DFT results

Calculations on Co2Fe7 in P-31m, No. 162 with PET-OMat-S (machine-learned potential) yield a volume of 10.7 Å³/atom.
With r²SCAN+D3(BJ)-ATM, we obtain for Zr2TaNbO8F2 in P2, No. 3 ((001) in-plane biaxial strain of +0.75%) a volume of 13.3 Å³/atom.
With GGA-PBEsol, we obtain for Hf3CO2 in Immm, No. 71 a volume of 11.8 Å³/atom.
Calculations on MgZn3S4 in P-43m, No. 215 ((001) in-plane biaxial strain of -3%) with SCAN yield a volume of 19.6 Å³/atom.
Calculations on Ca4AsSbO in I4mm (+0.8% biaxial strain in the (100) plane) with MACE-MPA-0 (machine-learned potential) yield a volume of 25.3 Å³/atom.
Calculations on InGa5Bi6 in P3m1 (-3% biaxial strain in the (0001) plane) with r²SCAN yield a volume of 31.9 Å³/atom.
Calculations on ZrSSe in P3m1 (+3% biaxial strain in the (0001) plane) with DFT-LDA yield a volume of 23.2 Å³/atom.
With HISS, we obtain for Ta2Mo5 in I4/mmm, No. 139 a volume of 16.0 Å³/atom.
With GGA-PBEsol, we obtain for MgSiS3 in R-3, No. 148 a volume of 17.6 Å³/atom.
Calculations on BaLa2Hg3 in P4/mmm, No. 123 with HSE yield a volume of 32.0 Å³/atom.
With HSE, we obtain for Rb2LiAgThO4 in Cm, No. 8 a volume of 17.9 Å³/atom.
With PET-MAD-S 1.6 (machine-learned potential), we obtain for RbNaMg2P2 in P4mm, No. 99 a volume of 25.2 Å³/atom.
Calculations on MgNb2Rh3 in P4/mmm with optB88-vdW yield a volume of 15.7 Å³/atom.
With r²SCAN, we obtain for AgCuInGaTe4 in I-4 a volume of 30.5 Å³/atom.
Calculations on Au8Sn in I4/mmm, No. 139 with r²SCAN yield a volume of 18.1 Å³/atom.
With r²SCAN, we obtain for Cs2Li4LaAcAs4 in C2/m, No. 12 a volume of 28.2 Å³/atom.